[r2SCAN+rVV10] Ba2MnAs2 in #72: electron occupation of the 4p subshell per arsenic atom = 4.8, centroid of the occupied As 4p PDOS (E_VBM = 0) = -1.58 eV
[DFT (r2SCAN)] Rh2GeSb in Pmc21: electron occupation of the 5s subshell per antimony atom = 1.5, antimony 5s band centre (filled states only, Fermi level at zero) = -10.27 eV, electron occupation of the 5p subshell per antimony atom = 3.1, antimony 5p band centre (filled states only, Fermi level at zero) = -4.19 eV
[DFT (r2SCAN)] Sb5O6(PO4) in #19: electron occupation of the 5s subshell per antimony atom = 1.6, centroid of the occupied Sb 5s PDOS (E_VBM = 0) = -5.85 eV, electron occupation of the 5p subshell per antimony atom = 1.5, centroid of the occupied Sb 5p PDOS (E_VBM = 0) = -3.56 eV, electron occupation of the 3p subshell per phosphorus atom = 1.1, centroid of the occupied P 3p PDOS (E_VBM = 0) = -5.31 eV
[DFT (r2SCAN)] TaPdPtCu in I-4m2: electron occupation of the 3d subshell per copper atom = 9.7, copper 3d band centre (filled states only, Fermi level at zero) = -3.43 eV
[DFT (r2SCAN)] CaLa3Pd8 in #160: electron occupation of the 5d subshell per lanthanum atom = 2.2, lanthanum 5d band centre (filled states only, Fermi level at zero) = -2.75 eV, electron occupation of the 4f subshell per lanthanum atom = 0.2, lanthanum 4f band centre (filled states only, Fermi level at zero) = -2.42 eV, electron occupation of the 4d subshell per palladium atom = 9.3, palladium 4d band centre (filled states only, Fermi level at zero) = -3.06 eV
[DFT (r2SCAN)] MnPt2Au in #139: electron occupation of the 3d subshell per manganese atom = 5.4, manganese 3d band centre (filled states only, Fermi level at zero) = -2.99 eV, electron occupation of the 5d subshell per platinum atom = 9.1, platinum 5d band centre (filled states only, Fermi level at zero) = -2.89 eV, electron occupation of the 5d subshell per gold atom = 9.7, gold 5d band centre (filled states only, Fermi level at zero) = -4.58 eV
[DFT (r2SCAN)] LiBa3RuIrO9 in #186: electron occupation of the 5p subshell per barium atom = 5.9, centroid of the occupied Ba 5p PDOS (E_VBM = 0) = -11.43 eV, electron occupation of the 4d subshell per ruthenium atom = 5.6, centroid of the occupied Ru 4d PDOS (E_VBM = 0) = -4.27 eV, electron occupation of the 5d subshell per iridium atom = 6.1, centroid of the occupied Ir 5d PDOS (E_VBM = 0) = -5.15 eV
[DFT (r2SCAN)] FeGa2Al6 in P-62m: electron occupation of the 3p subshell per aluminum atom = 2.0, aluminum 3p band centre (filled states only, Fermi level at zero) = -4.49 eV
[r2SCAN+rVV10] LiSrIn2Br5 in #36: electron occupation of the 5s subshell per indium atom = 1.9, centroid of the occupied In 5s PDOS (E_VBM = 0) = -2.70 eV, electron occupation of the 5p subshell per indium atom = 0.8, electron occupation of the 4p subshell per bromine atom = 5.6, centroid of the occupied Br 4p PDOS (E_VBM = 0) = -2.78 eV
[DFT (r2SCAN)] Y4Cu3Ga in Pmm2: electron occupation of the 4d subshell per yttrium atom = 2.1, yttrium 4d band centre (filled states only, Fermi level at zero) = -1.76 eV, electron occupation of the 3d subshell per copper atom = 9.7, copper 3d band centre (filled states only, Fermi level at zero) = -3.29 eV, electron occupation of the 4s subshell per gallium atom = 1.2, gallium 4s band centre (filled states only, Fermi level at zero) = -6.36 eV
[DFT (r2SCAN)] BaGa12Ge4 in #204: electron occupation of the 5p subshell per barium atom = 5.9, barium 5p band centre (filled states only, Fermi level at zero) = -13.61 eV, electron occupation of the 4s subshell per gallium atom = 1.2, gallium 4s band centre (filled states only, Fermi level at zero) = -5.85 eV, electron occupation of the 4p subshell per gallium atom = 1.9, gallium 4p band centre (filled states only, Fermi level at zero) = -3.52 eV
[r2SCAN+U] Tl2CoF4 in C2/m: electron occupation of the 2p subshell per fluorine atom = 5.7, centroid of the occupied F 2p PDOS (E_VBM = 0) = -3.62 eV
[r2SCAN+U] FeCr2IrO8 in #65: electron occupation of the 2p subshell per oxygen atom = 4.9, oxygen 2p band centre (filled states only, Fermi level at zero) = -3.88 eV
[DFT (r2SCAN)] LiBC4N4 in P-43m: electron occupation of the 2p subshell per boron atom = 2.3, centroid of the occupied B 2p PDOS (E_VBM = 0) = -4.37 eV, electron occupation of the 2p subshell per carbon atom = 2.5, centroid of the occupied C 2p PDOS (E_VBM = 0) = -1.61 eV, electron occupation of the 2p subshell per nitrogen atom = 3.5, centroid of the occupied N 2p PDOS (E_VBM = 0) = -0.83 eV
[DFT (r2SCAN)] Y2AuAl in P4/mmm: electron occupation of the 4d subshell per yttrium atom = 2.1, yttrium 4d band centre (filled states only, Fermi level at zero) = -2.33 eV, electron occupation of the 5d subshell per gold atom = 9.6, gold 5d band centre (filled states only, Fermi level at zero) = -5.08 eV, electron occupation of the 3p subshell per aluminum atom = 2.3, aluminum 3p band centre (filled states only, Fermi level at zero) = -1.97 eV
[DFT (r2SCAN)] Ir2PdAl8 in Immm: electron occupation of the 5d subshell per iridium atom = 8.2, iridium 5d band centre (filled states only, Fermi level at zero) = -3.99 eV, electron occupation of the 4d subshell per palladium atom = 9.3, palladium 4d band centre (filled states only, Fermi level at zero) = -4.76 eV, electron occupation of the 3p subshell per aluminum atom = 2.1, aluminum 3p band centre (filled states only, Fermi level at zero) = -4.92 eV
[DFT (r2SCAN)] Ni9InGa2 in #123: electron occupation of the 4s subshell per gallium atom = 1.3, gallium 4s band centre (filled states only, Fermi level at zero) = -7.42 eV, electron occupation of the 4p subshell per gallium atom = 2.5, gallium 4p band centre (filled states only, Fermi level at zero) = -4.33 eV
[r2SCAN+rVV10] C5H5BF4KNO in #57: electron occupation of the 2p subshell per oxygen atom = 5.1, centroid of the occupied O 2p PDOS (E_VBM = 0) = -3.37 eV, electron occupation of the 2p subshell per nitrogen atom = 3.6, centroid of the occupied N 2p PDOS (E_VBM = 0) = -3.52 eV, electron occupation of the 1s subshell per hydrogen atom = 0.6, centroid of the occupied H 1s PDOS (E_VBM = 0) = -5.77 eV
[DFT (r2SCAN)] molybdenum borosilicide in #140: electron occupation of the 4d subshell per molybdenum atom = 5.2, molybdenum 4d band centre (filled states only, Fermi level at zero) = -3.37 eV, electron occupation of the 3p subshell per silicon atom = 2.8, silicon 3p band centre (filled states only, Fermi level at zero) = -4.42 eV, electron occupation of the 2p subshell per boron atom = 2.5, boron 2p band centre (filled states only, Fermi level at zero) = -4.50 eV
[DFT (r2SCAN)] L21 Co2ZnGe: electron occupation of the 3d subshell per cobalt atom = 8.1, cobalt 3d band centre (filled states only, Fermi level at zero) = -1.83 eV, electron occupation of the 3d subshell per zinc atom = 9.9, zinc 3d band centre (filled states only, Fermi level at zero) = -7.73 eV, electron occupation of the 4s subshell per germanium atom = 1.4, germanium 4s band centre (filled states only, Fermi level at zero) = -10.15 eV
[DFT (r2SCAN)] YPtGa3 in #107: electron occupation of the 4p subshell per gallium atom = 2.2, gallium 4p band centre (filled states only, Fermi level at zero) = -3.64 eV
[DFT (r2SCAN)] Ti4Pd5Zn in #123: electron occupation of the 3d subshell per titanium atom = 2.8, titanium 3d band centre (filled states only, Fermi level at zero) = -1.79 eV, electron occupation of the 4d subshell per palladium atom = 9.3, palladium 4d band centre (filled states only, Fermi level at zero) = -3.72 eV, electron occupation of the 3d subshell per zinc atom = 10, zinc 3d band centre (filled states only, Fermi level at zero) = -7.44 eV
[r2SCAN+rVV10] Ag(NH3)Br in #11: electron occupation of the 4d subshell per silver atom = 9.9, centroid of the occupied Ag 4d PDOS (E_VBM = 0) = -2.33 eV, electron occupation of the 2p subshell per nitrogen atom = 4.3, centroid of the occupied N 2p PDOS (E_VBM = 0) = -5.95 eV, electron occupation of the 1s subshell per hydrogen atom = 0.5, centroid of the occupied H 1s PDOS (E_VBM = 0) = -7.27 eV
[DFT (r2SCAN)] AgAu2In2 in Pmmn: electron occupation of the 4d subshell per silver atom = 9.8, silver 4d band centre (filled states only, Fermi level at zero) = -4.59 eV, electron occupation of the 5d subshell per gold atom = 9.6, gold 5d band centre (filled states only, Fermi level at zero) = -4.94 eV, electron occupation of the 5s subshell per indium atom = 1.3, indium 5s band centre (filled states only, Fermi level at zero) = -5.67 eV